We ran r2SCAN+rVV10 on WOBr3 (space group C2/m) and found that its minimum distance from Br to its nearest neighbors is 2.416 angstrom and its largest Br–ligand distance in the first coordination shell is 2.640 angstrom. When TlCdFBr2 (space group P21/m) is calculated with r2SCAN+rVV10, the minimum distance from Br to its nearest neighbors is 2.718 angstrom and the largest Br–ligand distance in the first coordination shell is 2.854 angstrom.